{"formula": "InZn3ScO6", "sg": "R3m, #160", "case": "V_O⁰ defect (site 4 of 6), 33-atom cell, from the pure elements", "xc": "SOGGA", "remark": "doubtful: it includes the strain energy of another functional's geometry", "defect formation energy [eV]": 5.80}
{"formula": "Al3Ga4Sb7", "sg": "P1, #1", "case": "V_Al⁰ defect (site 1 of 2), 28-atom cell, from the pure elements", "xc": "DFT (PBEsol)", "defect formation energy [eV]": 2.14}
{"formula": "In2AlPAs2", "sg": "P3m1", "case": "neutral In vacancy (site 3 of 4), 48-atom cell, from the pure elements", "xc": "mBEEF", "remark": "doubtful: it includes the strain energy of another functional's geometry", "defect formation energy [eV]": 3.56}
{"formula": "K2RbCsCl4", "sg": "P2/m, #10", "case": "Rb_Cs⁰ defect, 32-atom cell, from the pure elements", "xc": "vdW-DF3-opt2", "defect formation energy [eV]": 0.00}
{"formula": "CoMo6Ti", "sg": "C2/m, #12", "case": "Co_Mo⁰ defect (next to 2 Co, 10 Mo and 2 Ti), 24-atom cell, from the pure elements", "xc": "SevenNet-l3i5 (machine-learned potential)", "defect formation energy [eV]": 0.22}
{"formula": "Pb4S2SeTe", "sg": "C2, #5", "case": "Pb_Te⁰ defect, 32-atom cell, from the pure elements", "xc": "DFT (PBEsol)", "defect formation energy [eV]": 2.17}
{"formula": "La2PoH4", "sg": "R-3m", "case": "neutral La interstitial, 49-atom cell, from the pure elements", "xc": "r2SCAN+rVV10", "defect formation energy [eV]": 4.16}
{"formula": "Al7Ag4Ca3", "sg": "P-1, #2", "case": "V_Ag⁰ defect (6-fold site), 28-atom cell, from the pure elements", "xc": "r2SCAN meta-GGA", "defect formation energy [eV]": 1.08}
{"formula": "In3Ir2Sc3", "sg": "P-62m, #189", "case": "V_Sc⁰ defect, 24-atom cell, from the pure elements", "xc": "SCAN", "remark": "doubtful: it includes the strain energy of another functional's geometry", "defect formation energy [eV]": 4.32}
{"formula": "ordered Si0.5Ge0.5", "sg": "P1, #1", "case": "V_Ge⁰ defect (site 3 of 7), 28-atom cell, Si-rich", "xc": "MACE-MPA-0 (machine-learned potential)", "defect formation energy [eV]": 2.60}
{"formula": "4H-germanium carbide", "case": "V_Ge⁰ defect (site 2 of 2), 32-atom cell, Ge-rich", "xc": "DFT (PBEsol)", "defect formation energy [eV]": 6.41}
{"formula": "ordered Sn0.2Ge0.8", "sg": "Cm, #8", "case": "V_Ge⁰ defect (site 8 of 8), 30-atom cell, Ge-rich", "xc": "r2SCAN meta-GGA", "defect formation energy [eV]": 2.10}
{"formula": "Sn3Ge8Si", "sg": "Cm, #8", "case": "Sn_i⁰ defect, 36-atom cell, from the pure elements", "xc": "DFT-LDA", "remark": "doubtful", "defect formation energy [eV]": 2.80}
{"formula": "ZnCN2", "sg": "R-3m", "case": "neutral C-on-N antisite, 32-atom cell, from the pure elements", "xc": "SevenNet-0 (machine-learned potential)", "defect formation energy [eV]": 2.43}
{"formula": "FeYC", "sg": "P42/mmc, #131", "case": "V_Y⁰ defect, 24-atom cell, from the pure elements", "xc": "r2SCAN meta-GGA", "defect formation energy [eV]": 5.71}
{"formula": "CdZn3S3Se", "sg": "P3m1", "case": "neutral Zn vacancy (next to 1 S and 3 Se), 32-atom cell, from the pure elements", "xc": "DFT (PBEsol)", "defect formation energy [eV]": 3.36}